Calculated properties

With r2SCAN with spin-orbit coupling, by independent particles and with the shift to HSE06's gap, at 589 nm, we obtain for dolomite calcium magnesium carbonate (gap: HSE06, wavelength: 589, thickness: 500) a real part of the refractive index at 589 nm including spin-orbit effects (provided the direct gap exceeds the photon energy) of 1.64 and a birefringence at 589 nm (if below the direct band gap, with SOC) of 0.177.
Calculations on Ba$_2$OTe (P4/nmm, tetragonal) (gap: HSE06, wavelength: 589, thickness: 500) with r2SCAN with spin-orbit coupling, by independent particles and with the shift to HSE06's gap, at 589 nm yield a real part of the refractive index at 589 nm including spin-orbit effects (provided the direct gap exceeds the photon energy) of 2.34 and a birefringence at 589 nm (if below the direct band gap, with SOC) of 0.098.